Simulation summary

With r2SCAN with HSE06 band edges, we obtain for a chlorine-for-oxygen substitution in HP-clinoenstatite MgSiO$_3$ (8f site at (0.12, 0.27, 0.13), most favorable growth conditions for the defect) (remark: further charges may be stable) a defect formation energy E^f for a mid-gap Fermi level of 2.09 eV.

With r2SCAN with HSE06 band edges, we obtain for a gallium-on-copper antisite defect in monoclinic ordered CuGaTe$_{0.5}$S$_{1.5}$ (space group C2) (growth conditions most conducive to defect formation) (remark: further charges may be stable) a defect formation energy E^f for a mid-gap Fermi level of 1.38 eV.

With r2SCAN+rVV10 with HSE06 band edges, we obtain for a tellurium-on-germanium antisite defect in monoclinic ordered GeTe$_{0.5}$Se$_{0.5}$ (space group Pm) (1b lattice site, (x, y, z) = (0.46, 0.5, 0.47), growth limit where this defect forms most easily) (remark: further charges may be stable) a defect formation energy E^f for a mid-gap Fermi level of 0.72 eV.

Calculations on a vanadium-for-gallium substitution in monoclinic Na$_2$Ga$_2$GeO$_6$ (space group C2/m) (growth conditions most conducive to defect formation) with r2SCAN with HSE06 band edges yield a defect formation energy E^f for a mid-gap Fermi level of 0.35 eV.

With r2SCAN with HSE06 band edges, we obtain for a fluorine-for-oxygen substitution in monoclinic Ge$_2$SiO$_6$ (space group C2/c) (8f site at (0.1, 0.17, 0.16), most favorable growth conditions for the defect) a defect formation energy E^f for a mid-gap Fermi level of 0.81 eV.

With r2SCAN with HSE06 band edges, we obtain for a lithium-for-zinc substitution in melilite-type Ba$_2$ZnGe$_2$O$_7$ (growth conditions most conducive to defect formation) a defect formation energy E^f for a mid-gap Fermi level of 0.56 eV.

Calculations on a nitrogen-for-sulfur substitution in perovskite BaZrS$_3$ (Wyckoff 4c, x = 0.5, y = 0.25, z = 0.56, in the chemical potential limit that most favors the defect) with r2SCAN+rVV10 with HSE06 band edges yield a defect formation energy E^f for a mid-gap Fermi level of 2.12 eV.

Calculations on a tin-site vacancy in kesterite AgCuZnSnSe$_4$ (growth conditions most conducive to defect formation) with r2SCAN+rVV10 with HSE06 band edges (remark: further charges may be stable) yield a defect formation energy E^f for a mid-gap Fermi level of 2.73 eV.